Simulation summary

Within PBEsol, a slab cut parallel to the (001) plane of FeCo$_{6}$Ni$_{2}$ (about 10 Å thick (on the ordered crystal's own axes)) is found to have a net moment of 1.55 μB/atom. Within PBEsol, a K$_{2}$IrO$_{4}$(001) slab in C2/m, #12 (11.6 Å film) is found to have a net moment of 0.14 μB/atom. Within HSE06, a TaCo$_{2}$Ga(110) slab in Fm-3m, #225 (4.2 Å film) is found to have a net moment of 0.50 μB/atom. a TiAu$_{3}$Zn$_{2}$(110) slab in P4/mmm, #123 (4.3 Å film) was studied in r2SCAN, where its net moment equals 0.25 μB/atom. SmNi2B2C(1 0 0) surface in No. 139 (5.4 Å thick film) was studied in PBEsol, where its net moment equals 0.96 μB/atom. Within AM05, a FePt$_{2}$Ni(100) slab in I-4m2, #119 (9.3 Å film) is found to have a net moment of 1.11 μB/atom. Within MS-B86bl, full-Heusler DyPd2Pb is found to have a net moment of 1.19 μB/atom. Within PBEsol, Nb$_{10}$FeCo in I4/mmm, #139 is found to have a net moment of 0.03 μB/atom. MnZnGa$_{4}$O$_{8}$ in F-43m, #216 was studied in WC, where its net moment equals 0.36 μB/atom. Within PBEsol, MnCoPt$_{4}$Ni$_{8}$ in P-1, #2 is found to have a net moment of 0.82 μB/atom. a Fe$_{4}$Pt$_{2}$Pd$_{3}$(001) slab in C2/m, #12 (15.3 Å film) was studied in HSE12s, where its net moment equals 1.72 μB/atom. A (001)-oriented surface of K$_{2}$OsBr$_{6}$ (potassium hexabromoosmate) in C2/m, #12 (17.8 Å film) was studied in vdW-DF-C09, where its net moment equals 0.22 μB/atom.